Computed values

Calculations on Hf8Ti2FeSb5 [No. 97] with r2SCAN yield an elongation of the equilibrium shape of 1.02, a flatness of the equilibrium shape of 1, a share of the equilibrium shape on its main form of face of 22 %, a mean surface energy of the equilibrium shape of 1.56 J/m², a formation energy of a 5 nm particle of -0.300 eV per atom and a sphericity of the equilibrium shape of 0.97.
With r2SCAN+rVV10, we obtain for CaZn2F6 [P-31m] a density of 4.10 g/cm³, an energy above competing phases of 24 meV/atom and a cohesive energy of 4.34 eV/atom.
Calculations on Mn3Cu [No. 12] with r2SCAN yield a formation energy of 0.0 eV/atom.
With r2SCAN, we obtain for the (011) facet of Ti3PtC [No. 63] a surface energy of 2.1 J/m2.
With r2SCAN+rVV10, against HSE06's band edges, we obtain for a substitutional B impurity (BC) in rhombohedral C60 polymer (carbon) a defect's deepest level, from the nearer band edge of 0.34 eV and a dopant acceptor level above the valence-band top of 0.98 eV.
With r2SCAN, we obtain for Co5Si3 [No. 193] a volume of 11 Å³/atom.
With RPA on RPBE's orbitals, for r2SCAN+rVV10's lowest face, we obtain for ZrTiAs [I4/mmm] a surface energy by the RPA of 1.90 J/m².
Calculations on Ba2MoO4 [No. 139] with HSE06 yield a largest atomic moment of 0.97 μB, a magnetisation of 0.00 T and a lead of parallel spins over the best other order of -162 meV per magnetic atom.
With r2SCAN+rVV10, we obtain for the Li interstitial (Li_i) in ordered MgTe0.75S0.25 [No. 25] (remark: may include the filling of a band) a binding energy of one added Li atom of -0.46 eV and a voltage for one added Li atom of -0.46 V.
Calculations on Mg2Sn3O8 [No. 186] with r2SCAN yield a calculated least direct gap of 2.87 eV.
Calculations on the (31-1) surface of Hf2TiO6 [P21/c] with r2SCAN+rVV10 yield an ionization energy of 7.0 eV.
With r2SCAN+rVV10, we obtain for the (111) facet of BaSrZnWO6 [No. 216] (remark: from the mean of two faces 0.4 eV apart; about 1.5 eV more on a face of like energy; the crystal distorts in a learned potential) a semilocal electron affinity of 1.55 eV and a semilocal ionisation energy of 4.88 eV.
With the study of adsorption in HSE06 (starting from r2SCAN's structures), we obtain for the (0001) facet of alpha-gallium sesquioxide an adsorption energy of H by HSE06 of 0.47 eV.
With r2SCAN+rVV10, we obtain for carlinite (dithallium sulfide) an energy of a vacancy of S in a face of 2.11 eV.
With r2SCAN+U, we obtain for the (10-10) facet of Ba3Fe3NbSi2O14 [No. 150] a surface energy of 1.0 J/m2.
Calculations on Ga2AlAsSe3 [Cm] with HSE06 yield a calculated band gap of 1.4 eV.
With r2SCAN, we obtain for a neutral Ga vacancy in Ba3PtGa2 [Pnma] (Ga-rich) a formation energy of 0.7 eV.
Calculations on Na2HgSnS4 [No. 82] with r2SCAN+rVV10 (remark: with most of the surface rearranged) yield a share of the equilibrium shape on {001} of 6.6 %.
Calculations on PtSn7W8O32 [C2] with r2SCAN yield a bulk modulus of 84 GPa.
With r2SCANh, we obtain for CuHg8Zn7O16 [No. 12] a formation energy of -0.9 eV/atom.
In the lab, CrAs (B31 (MnP type), Pnma) shows a density of 6.81 g/cm³. Calculations on CrAs (chromium monoarsenide) [No. 194] with r2SCAN+rVV10 yield a density of 6.38 g/cm³, a cohesive energy of 3.82 eV/atom and a states at Fermi level of 0.316 per eV per atom.
With HSE06, we obtain for MgHgO2 [R-3m] a net magnetic moment of 0.0 μB/atom.
Calculations on the Al self-interstitial (Al_i) in ZnAl4S7 [No. 31] with the study of a defect in DD-RSH-CAM (on r2SCAN+rVV10's structures) yield a defect's donor level by DD-RSH-CAM, below the conduction-band bottom of 1.94 eV, a defect's acceptor level by DD-RSH-CAM, above the valence-band top of 3.25 eV and a defect's deepest level by DD-RSH-CAM, from the nearer band edge of 1.94 eV.
With HSE06, we obtain for Cu3TaTe2S2 [No. 35] a calculated least direct gap of 2.46 eV and a calculated band gap with spin-orbit coupling of 1.86 eV.